Computed values

Compound	Symmetry	Case	Functional	Remark	Surface energy per unit area [J/m2]
gallium(I) sulfide(11-22)	P6_3/mmc, hexagonal	-	r2SCAN+rVV10	-	0.23
MgBeMn2Ga3AlMo3O16	P3m1	(01-12) surface	r2SCAN	may be polar	1.46